First-principles data

Experimentally, SbF3 (Ama2) has a density of 4.38 g/cm³ (288 to 298 K). Within r²SCAN+D3, orthorhombic antimony trifluoride (SbF<sub>3</sub>) (No. 44) is found to have a density ρ of 4.70 g/cc.

Within DFT (r2SCAN), orthorhombic O<sub>4</sub>PdPtRa (No. 62) is found to have a density ρ of 8.69 g/cc, a formation energy ΔE<sub>cp</sub> relative to the most competing phases of 44 meV atom⁻¹ and an atomization energy per atom of 4.55 eV atom⁻¹.